[r2SCAN] PbZrO3 (Amm2), -1.6% biaxial strain in the (010) plane: hole mass (harmonic mean over directions) = 0.574 m_e, energy relative to the unstrained cell = 5.903 meV/atom, mean in-plane stress, positive in tension = -3.852 GPa
[r2SCAN] Pb₃HfZr₂Se₉ (P3m1): hole mass (harmonic mean over directions) = 0.649 m_e
[LDA] Zn₄GeSi₃N₈ (P4̄), +1.6% biaxial strain in the (110) plane, other dimensions held (remark: doubtful): hole mass (harmonic mean over directions) = 1.429 m_e
[revPBE] Sr₂HfTiO₆ (Pmm2), +2.25% uniaxial strain along [100], other dimensions held (remark: doubtful): hole mass (harmonic mean over directions) = 1.404 m_e
[PBE] CsPbIBr₂ (P4/mmm): hole mass (harmonic mean over directions) = 0.170 m_e
[PBE] MgZn₄S₅ (R3m), +1.5% biaxial strain in the (0001) plane: hole mass (harmonic mean over directions) = 0.466 m_e, energy relative to the unstrained cell = 3.778 meV/atom, mean in-plane stress, positive in tension = 1.905 GPa
[PBEsol] Mg₂TlAlCl₈ (Cmmm), at 2 GPa (remark: doubtful): hole mass (harmonic mean over directions) = 0.578 m_e
[GLLB-SC] WMo₃S₈, nanosheet, +3% uniaxial strain along a shortest lattice vector: hole mass (harmonic mean over directions) = 1.868 m_e